Compound	Symmetry	Case	Theory	Remark	Result
BaNi2As2	C2/m	+2.4% biaxial strain in the (001) plane, other dimensions held	PBEsol	-	density of states N(E) averaged over approximately EF ± 0.2 eV 0.703 states/eV per atom; strain-induced change in total energy 10.88 meV atom⁻¹; avg. in-plane stress (+ = tension) 3.656 GPa
SbGaSe2Te	Cm	-1% biaxial strain in the (100) plane	PBE+D3(BJ)	-	density of states N(E) averaged over approximately EF ± 0.2 eV 0.196 states/eV per atom; strain-induced change in total energy 1.525 meV atom⁻¹; avg. in-plane stress (+ = tension) -0.855 GPa
molybdenum arsenide (MoAs)	I41md	-	LDA	-	density of states N(E) averaged over approximately EF ± 0.2 eV 0.693 states/eV per atom; average Fermi velocity 3.505 10⁵ m/s; isotropic shear modulus μ (Hill approximation) 93.89 GPa; Hill Young's modulus EH 245.6 GPa; elastic stiffness coefficient c11 336.3 GPa; elastic stiffness coefficient c12 178.3 GPa
Ti-Mo-Hf compound TiMoHf2	Fm-3m	-	r2SCAN	-	density of states N(E) averaged over approximately EF ± 0.2 eV 1.813 states/eV per atom; average Fermi velocity 3.263 10⁵ m/s; maximum local spin moment 0.000 Bohr magnetons
TaSiC2	P63mc	+1.2% biaxial strain in the (0001) plane	PBEsol	-	density of states N(E) averaged over approximately EF ± 0.2 eV 0.338 states/eV per atom; strain-induced change in total energy 4.176 meV atom⁻¹; avg. in-plane stress (+ = tension) 4.900 GPa
Nb3Ir3SnGeSi2	Pm	-	PBEsol	-	density of states N(E) averaged over approximately EF ± 0.2 eV 0.628 states/eV per atom
SrMn2BiO6	I4mm	-3.6% uniaxial strain along [100], other dimensions held	PBEsol	-	density of states N(E) averaged over approximately EF ± 0.2 eV 0.152 states/eV per atom; degree of spin polarisation around EF 53.61 %; maximum local spin moment 2.741 Bohr magnetons; strain-induced change in total energy 14.33 meV atom⁻¹; uniaxial stress (tension positive) -11.69 GPa
molybdenum manganese nitride (MoMnN)	I-4m2	-	r2SCAN	doubtful	density of states N(E) averaged over approximately EF ± 0.2 eV 0.418 states/eV per atom; degree of spin polarisation around EF 19.31 %; maximum local spin moment 3.127 Bohr magnetons